Calculated properties

Within r2SCAN+rVV10, Cs2PrBiS4 (space group P2/m) is found to have a distance to the next valence band of 0.65 eV. Within r2SCAN+rVV10, K2CdZrSe4 (space group P2/m) is found to have a distance to the next valence band of 0.74 eV. Within DFT (r2SCAN), Li2BaP2O7 (space group C2/c) is found to have a distance to the next valence band of 0.00 eV. Rb3Bi2Cl6F3 (space group P-3m1) was studied in r2SCAN+rVV10, where its distance to the next valence band equals 0.78 eV. Within DFT (r2SCAN), Na3Ba2B6O12F (space group P6_3/m) is found to have a distance to the next valence band of 0.00 eV. KGaSe3 (space group P1) was studied in r2SCAN+rVV10, where its distance to the next valence band equals 0.21 eV. Within DFT (r2SCAN), Sb4O7 (space group P-1) is found to have a distance to the next valence band of 0.13 eV. Mg3PN (space group R-3c) was studied in DFT (r2SCAN), where its distance to the next valence band equals 0.12 eV. Within r2SCAN+rVV10, K2Nb3Br9 (space group C2/m) is found to have a distance to the next valence band of 0.78 eV. Within r2SCAN+rVV10, C10H9N3OS (space group P-1) is found to have a distance to the next valence band of 0.06 eV. Within DFT (r2SCAN), Ba3Hf2TiO9 (space group P-3m1) is found to have a distance to the next valence band of 0.00 eV. C18H14Cl2PdS2 (space group P-1) was studied in r2SCAN+rVV10, where its distance to the next valence band equals 0.19 eV. Na4BiIn3O8 (space group R-3m) was studied in DFT (r2SCAN), where its distance to the next valence band equals 1.67 eV. Within DFT (r2SCAN), RbAgCO3 (space group Ibca) is found to have a distance to the next valence band of 0.00 eV. Within DFT (r2SCAN), RbNd(CO3)2 (space group C2/c) is found to have a distance to the next valence band of 0.12 eV. Nb3SeIBr3Cl3 (space group P3m1) was studied in r2SCAN+rVV10, where its distance to the next valence band equals 0.00 eV.